First-principles data

LAK ΔSCF on r2SCAN geometries run on a-InGaZnO4, metal with a share of the trapped electrons at an O vacancy holding one H (charge -1; with two electrons trapped on metals) (remark: not checked against measurements; a learned potential made the glass; some sites may ionize in a larger cell; some sites include a lasting rearrangement of the glass; most sites are probably less stable than at charge +1) finished: scatter (1σ) of the core-level Zn 2p binding-energy shift (over 19 sites where that is Zn) = 0.36 eV